Computed values

## Ir(111)-(2×2) with 0.25 ML of O in fcc sites, surface Ir atom (bonded to 9 Ir, and to C of the adsorbate; 1.2 Å below the adsorbate-free surface's top heavy atom) beside intact adsorbed aniline, coverage 0.98 per nm²
r²SCAN ΔSCF on r²SCAN+rVV10 geometries results
remark: its lab check passed, but had no case like this; a bond of the surface opens
Ir 4f7/2 BE (vs. E_F, one-point calibration to experiment): 60.38 eV
ΔBE(Ir 4f7/2) vs. the substrate peak: -0.43 eV
initial-state component of the Ir 4f7/2 binding energy shift with respect to the substrate line: -0.55 eV
final-state contribution to the Ir 4f7/2 core-level shift relative to the substrate peak: 0.12 eV